DFT results

crystal  space group  method  result  lab value
MnCo2H3  Immm  DFT (r2SCAN)  ρ 7.12 g cm⁻³; energy of cohesion 3.24 eV atom⁻¹; DOS(EF) 0.37 per eV per atom  -
ZrNiBe2  R-3m  DFT (r2SCAN)  ρ 5.75 g cm⁻³; energy above the convex hull of competing phases 60 meV per atom; energy of cohesion 4.80 eV atom⁻¹; DOS(EF) 0.49 per eV per atom  -
ZrO2  P-62m  DFT (PBE)  ρ 6.71 g cm⁻³; energy above the convex hull of competing phases 147 meV per atom; energy of cohesion 7.42 eV atom⁻¹  ZrO2 (phase not stated): density 5.76 g/cm³, cohesive energy 7.573 eV per atom (heats of formation)
TaIr  Cmcm  DFT (PBE)  ρ 18.62 g cm⁻³; energy above the convex hull of competing phases 16 meV per atom; energy of cohesion 8.32 eV atom⁻¹; DOS(EF) 0.58 per eV per atom  -
K2BaHf2S6  C2/m  DFT (r2SCAN)  ρ 4.12 g cm⁻³; energy above the convex hull of competing phases 48 meV per atom; energy of cohesion 4.97 eV atom⁻¹  -
Na3ZnO(PO4)  P2_1  DFT (r2SCAN)  ρ 3.08 g cm⁻³; energy above the convex hull of competing phases 71 meV per atom; energy of cohesion 4.38 eV atom⁻¹  -
aluminium oxide hydroxide (AlO(OH))  Fdd2  DFT (r2SCAN)  ρ 3.58 g cm⁻³; energy above the convex hull of competing phases 37 meV per atom; energy of cohesion 5.36 eV atom⁻¹  AlO(OH) (orthorhombic): density 3.44 g/cm³
NaPt2Te  R-3m  DFT (r2SCAN)  ρ 9.64 g cm⁻³; energy above the convex hull of competing phases 298 meV per atom; DOS(EF) 0.49 per eV per atom  -
tantalum oxide trifluoride (TaOF3)  P-1  r²SCAN+rVV10  ρ 6.36 g cm⁻³; energy of cohesion 6.16 eV atom⁻¹  -
CaGe(BO3)2  R-3  DFT (r2SCAN)  ρ 3.82 g cm⁻³; energy above the convex hull of competing phases 6 meV per atom; energy of cohesion 6.14 eV atom⁻¹  -
LaFeO3  R-3  r²SCAN+U  ρ 6.00 g cm⁻³  LaFeO3 (orthorhombic perovskite, Pbnm setting, Pnma): density 6.656 g/cm³ (X-ray density)
La3Pd4Si4  Immm  DFT (r2SCAN)  ρ 7.03 g cm⁻³; energy above the convex hull of competing phases 0 meV per atom; energy of cohesion 5.25 eV atom⁻¹; DOS(EF) 0.68 per eV per atom  -